First-principles data

Ga8P7As (F-43m), +0.75% biaxial strain in the (111) plane | PBE (remark: doubtful) | lattice strain Δd/d$_{0}$ of the (111) planes -0.275 %
Sr2FeOsO6 (Fm-3m), +3% biaxial strain in the (111) plane | PBE (remark: doubtful) | lattice strain Δd/d$_{0}$ of the (111) planes -2.133 %